DFT results

When the GaN–a-La0.9Mg0.1O1.45 interface is calculated with r2SCAN with hybrid band edges (remark: a learned potential made the glass), the valence-edge offset (barrier for holes) is 0.209 eV. When the TiAl(101) [P4/mmm]/AlInN2(010) [Pmc21] [wurtzite (10-10)] contact is calculated with r2SCAN+rVV10 with HSE06 band edges (remark: this method failed a lab check: a barrier's change between two metals on one substrate), the φBn is 0.63 eV and the φBp is 1.89 eV. When ZnTe(100) [F-43m] deposited on CdS(100) [F-43m], coincidence cell 2 is calculated with r2SCAN+rVV10 with HSE06 band edges (remark: this method missed its lab check), the conduction band lineup (ZnTe measured from CdS) is 1.27 eV. We ran r2SCAN+rVV10 on WSi2(110) [I4/mmm]/HfSi(001) [Pnma] and found that its ideal work of separation is 3.04 J m⁻², its minimum atom–atom distance between film and substrate is 2.49 angstrom and its contact potential difference Φ(WSi2) − Φ(HfSi) is 0.51 eV. We ran r2SCAN+rVV10 on TiIr3(100) [Pm-3m]/Ba2PdF6(100) [Cmce] and found that its minimum atom–atom distance between film and substrate is 1.94 angstrom and its interface dipole Δ is 0.33 eV. We ran r2SCAN+rVV10 on Pt3Ge2(001) [Pnma]/HfS2(0001) [P-3m1] (remark: this method failed a lab check: work of separation) and found that its ideal work of separation is 0.31 J m⁻². We ran DFT-r2SCAN on VSn2 on a ZnO(10-10) substrate and found that its interface energy per unit area is 0.80 J m⁻². When Au(001)/Sr2TiO4(001) is calculated with r2SCAN+rVV10 (remark: this method failed a lab check: a work of adhesion's change between two substrates), the ideal work of separation is 0.89 J m⁻², the W_adh (upper limit 2 × metal surface energy) is 0.89 J m⁻² and the contact angle is 111 deg.